According to r2SCAN on HSE06 geometries, Fe on Ga's site next to Sc on Ga's site in wurtzite GaN (P63mc) (charge +1, spin 2, about C1 symmetry, nucleus: Sc with 4 N at 2.04 to 2.13 Å, part of the defect, 3.2 Å from the atom with the most spin) (remark: not checked against measurements) has a quadrupole coupling eQVzz/h of ⁴⁵Sc of -7.15 MHz.